First-principles data

MACE-MPA-0 (machine-learned potential) gives FeCoPd (I4mm) (remark: doubtful: it relaxed to a cell whose proportions differ from the given one's by over 8%) a softest optical mode frequency at q = 0 (negative if unstable) of 120.9 cm^-1. LDA predicts that hexagonal CdS (-1.6% (0001) biaxial strain) has a softest optical mode frequency at q = 0 (negative if unstable) of 39.13 cm^-1. modified Tersoff (force field) gives hexagonal diamond Si (uniaxial strain ε = -1.2% along [11̄00]) a softest optical mode frequency at q = 0 (negative if unstable) of 196.8 cm^-1. PBE predicts that titanium silicide (TiSi) (Cmmm, no. 65) (+1% (001) biaxial strain) has a softest optical mode frequency at q = 0 (negative if unstable) of 128.0 cm^-1. PBEsol gives strontium calcium fluoride (Sr₂CaF₆) (Immm, no. 71) (ε_biax = +3.6% in the (001) plane, all other strains zero) a softest optical mode frequency at q = 0 (negative if unstable) of 96.57 cm^-1 and an average high-frequency dielectric constant of 2.252. PW91 gives wurtzite ZnO (P6₃mc, no. 186) a softest optical mode frequency at q = 0 (negative if unstable) of 106.5 cm^-1. PET-OMat-S (machine-learned potential) predicts that IrNiGe (Pmn21) has a softest optical mode frequency at q = 0 (negative if unstable) of 62.59 cm^-1. SevenNet-l3i5+D3(BJ) (machine-learned potential) predicts that an isolated sheet of ordered GaTe₀.₅Se₀.₅ (uniaxial strain of +2% in the sheet plane, transverse to the shortest primitive vector) has a softest optical mode frequency at q = 0 (negative if unstable) of 35.26 cm^-1. SevenNet-l3i5 (machine-learned potential) gives RbZn2BO3F2 (R32) a softest optical mode frequency at q = 0 (negative if unstable) of 37.00 cm^-1. Stillinger-Weber (force field) predicts that ordered Cd₀.₇₅Zn₀.₂₅Te (P3m1, no. 156) has a softest optical mode frequency at q = 0 (negative if unstable) of 34.41 cm^-1. rigid-ion Morse (force field) predicts that TiSi₂O₆ (C2, no. 5) (-1.5% (001) biaxial strain) has a softest optical mode frequency at q = 0 (negative if unstable) of 129.8 cm^-1. rigid-ion Morse (force field) predicts that TiSiO₄ (I4̄, no. 82) has a softest optical mode frequency at q = 0 (negative if unstable) of 80.52 cm^-1. PET-OMat-S (machine-learned potential) predicts that HfWC (P3m1) has a softest optical mode frequency at q = 0 (negative if unstable) of 119.2 cm^-1. PBEsol gives InScBN₃ (P3m1, no. 156) a softest optical mode frequency at q = 0 (negative if unstable) of -528.2 cm^-1, an average high-frequency dielectric constant of 11.25 and a static refractive index n(0) averaged over directions of 3.354. PET-OMAD-S (machine-learned potential) gives an isolated sheet of indium sulfide (InS) a softest optical mode frequency at q = 0 (negative if unstable) of 32.90 cm^-1. rev-vdW-DF2 predicts that h-BN (P63/mmc) (-0.75% biaxial strain in the (0001) plane) has a softest optical mode frequency at q = 0 (negative if unstable) of 34.25 cm^-1. LDA predicts that tetragonal TiBaO₃ (P4mm, no. 99) (ε_biax = +3% in the (100) plane, all other strains zero) has a softest optical mode frequency at q = 0 (negative if unstable) of -237.2 cm^-1. MACE-MPA-0 (machine-learned potential) predicts that chromium niobium selenide (CrNbSe₄) (Cmmm, no. 65) has a softest optical mode frequency at q = 0 (negative if unstable) of 24.75 cm^-1. MACE-MPA-0 (machine-learned potential) gives Ti4IrNi3Si4 (Pm) a softest optical mode frequency at q = 0 (negative if unstable) of 104.0 cm^-1. r²SCAN+rVV10 gives GaIn₃Se₃S (P3m1, no. 156) a softest optical mode frequency at q = 0 (negative if unstable) of 18.68 cm^-1. LDA gives 3C-SiC (uniaxial strain ε = +1.2% along [001]) a softest optical mode frequency at q = 0 (negative if unstable) of 792.4 cm^-1. r2SCAN gives calcium cadmium antimonide (CaCd₂Sb₂) (P3̄m1, no. 164) a softest optical mode frequency at q = 0 (negative if unstable) of 46.87 cm^-1. PBE gives potassium selenide (K₂Se) (Fm3̄m, no. 225) (using the K₂Te cell parameters) a softest optical mode frequency at q = 0 (negative if unstable) of 74.49 cm^-1, an average high-frequency dielectric constant of 3.325, a static refractive index n(0) averaged over directions of 1.823 and an optical birefringence (extraordinary minus ordinary) of 0.000. MACE-MPA-0 (machine-learned potential) predicts that Sn6C5Ge (P31m) has a softest optical mode frequency at q = 0 (negative if unstable) of 79.89 cm^-1.